Simulation summary

Q: What does DFT (PBE) give for Be4BaCsAs4 in P4/mmm?
A: The calculated band gap is 0.00 eV.

Task: estimate the HSE06+D3 result for NiN2H6Cl2 in Cm.
Answer: calculated band gap 4.26 eV

Task: estimate the DFT (PBE) result for AlCaBO4 in I-4.
Answer: calculated band gap 5.13 eV

Task: estimate the r2SCAN meta-GGA result for SnBeGeO4 in Cm.
Answer: calculated band gap 3.68 eV

Task: estimate the HSE06 hybrid DFT result for CrCuSrF7 in C2/c.
Answer: calculated band gap 4.25 eV

Task: estimate the r2SCAN meta-GGA result for SrSiF6 in R-3.
Answer: calculated band gap 8.49 eV

In the lab, CsH (Fm-3m) shows a band gap of 4.4 eV (at zero pressure).
Task: estimate the GW (G₀W₀@HSE06) result for rock-salt CsH.
Answer: calculated band gap 4.86 eV

Task: estimate the HSE06 hybrid DFT result for TiTeI2 in C2/m.
Answer: calculated band gap 0.83 eV

Task: estimate the HSE06 hybrid DFT result for PtTl2I4 in P21/c.
Answer: calculated band gap 1.86 eV

Task: estimate the r²SCAN+rVV10 result for O1-CoO2 (spin polarization neglected).
Answer: calculated band gap 0.00 eV

Q: What does DFT (PBE) give for Yb3P2O8 in R-3m?
A: The calculated band gap is 0.00 eV.

Q: What does HSE06 hybrid DFT give for MgBaSi in Pnma?
A: The calculated band gap is 0.35 eV.